At the PBEsol on HSE06 geometries level, Pd on Si's site next to interstitial H in diamond cubic Si (Fd-3m) (charge 0, spin 1/2, about C1 symmetry, nucleus: Si with 3 Si at 2.33 to 2.37 Å, 1 Pd at 2.41 Å and 1 H at 2.57 Å, with the most spin) shows a net spin on the atom (in its Voronoi cell) of 0.180 electrons.